r2SCAN+rVV10 gives CaMgPdSn intermetallic (F$\bar{4}$3m) a volume per atom of 20.3 Å³ per atom.

r²SCAN predicts that MgCu2-type Ni$_2$Pr has a ħω_p (r²SCAN) of 3.38 eV, a r2SCAN resistivity of a square wire of width 8 nm at 300 K of 36.1 μΩ cm, a Ziman resistivity ρ$_e$-ph at T = 77 K (r²SCAN) of 4.31 μΩ cm, a Drude relaxation time at 300 K (r2SCAN) of 18.9 fs, a r2SCAN relative temperature coefficient of the electron-phonon resistivity, d(ln ρ)/dT, at 300 K of 0.350 % per K and a maximum-to-minimum directional resistivity ratio from the r²SCAN functional of 1.00.

Boltzmann equation in r2SCAN+rVV10 gives AsGeP (Pbam) (temperature: 300) (remark: relaxed again to a volume 9% smaller than its try's) an average lattice thermal conductivity at 300 K from the Boltzmann transport equation with r2SCAN of 15.08 W/(m·K), a smallest principal value of the lattice thermal conductivity tensor at 300 K from the Boltzmann transport equation with r²SCAN of 1.93 W/(m·K), a ratio of maximum to minimum directional lattice thermal conductivity at 300 K from the Boltzmann transport equation with the r2SCAN functional of 19.81, a mean relative phonon linewidth at 300 K (BTE, r2SCAN) of 0.38 % and a coherence fraction κ$_C$/(κ$_P$ + κ$_C$) at 300 K from r2SCAN BTE calculations of 0.38 %.

r2SCAN, with independent particles predicts that Pd$_{19}$Pt$_2$Au$_6$O$_{30}$ (palladium platinum gold oxide) (Immm) (gap: HSE06) has a thickness for OD 3 at 193 nm of 73 nm, a film RI at 193 nm of 1.96 and an imaginary refractive index k of the film at 193 nm of 1.46.

r²SCAN predicts that CCl$_2$Hf$_2$ (P$\bar{3}$m1) has a magnetic moment of 0.00 μB per atom.

r2SCAN+rVV10 predicts that AuAlTe$_2$ (gold aluminum telluride) (I$\bar{4}$2d) has a magnetic moment of 0.00 μB per atom.

r²SCAN predicts that Cu$_3$AgZn$_4$ intermetallic (I4/mmm) has a volume per atom of 13.2 Å³ per atom.

the Bethe-Salpeter equation for an X-ray absorption spectrum (on r2SCAN's bands) predicts that F$_6$NOSb (I2$_1$3) has a BSE absorption cross-section at the first O K-edge peak of 10.4 Mb.

HSE gives ThCr2Si2-type BaP$_2$Zn$_2$ a calculated minimum direct energy gap of 0.98 eV, a density of 5.10 g/cm^3 and an E$_{hull}$ (compound itself excluded from the hull) of 23 meV per atom.

Boltzmann equation in r2SCAN gives delafossite CuScO2 (R-3m) (temperature: 300) a mean relative phonon linewidth at 300 K (BTE, r2SCAN) of 1.72 % and a coherence fraction κ$_C$/(κ$_P$ + κ$_C$) at 300 K from r2SCAN BTE calculations of 0.66 %.

r²SCAN predicts that LiRu$_7$Rh$_4$ intermetallic (P3m1) has a bulk modulus K of 238 GPa.

r2SCANh gives CsNbO$_{13}$Ti$_3$Zr$_2$ (P$\bar{1}$) (remark: without LO-TO splitting) a maximum zone-center phonon frequency (no LO-TO splitting) of 967 1/cm.

GGA-PBEsol gives the (310) surface of Mg$_3$NSi (Pm$\bar{3}$m) an E$_{surf}$ of 1.00 J/m^2.

HSE gives Ge$_4$O$_{18}$Si$_5$ (C2/c) a calculated minimum direct energy gap of 5.89 eV.

Boltzmann equation in r2SCAN gives N$_5$PSi$_2$Zn (Cmc2$_1$) (temperature: 300, grain: 20) an average lattice thermal conductivity at 300 K from the Boltzmann transport equation with r2SCAN of 44.04 W/(m·K), a mean relative phonon linewidth at 300 K (BTE, r2SCAN) of 0.50 %, a coherence fraction κ$_C$/(κ$_P$ + κ$_C$) at 300 K from r2SCAN BTE calculations of 0.52 % and an average lattice thermal conductivity at 300 K for a grain size of 20 nm (r2SCAN) of 10.4 W/(m·K).

r2SCAN+rVV10 gives IOSc (Pmmn) a density of 4.53 g/cm^3, an E$_{hull}$ (compound itself excluded from the hull) of 26 meV per atom and an atomisation energy per atom of 5.65 eV/atom.